Calculated properties

hybrid DFT (HSE06) gives Cu in an interstitial position in cubic ordered Mg0.125Zn0.875Se (F-43m) (ordered phase of the alloy) a minimum Cu–Se interatomic distance in charge state +1 of 2.44 angstrom.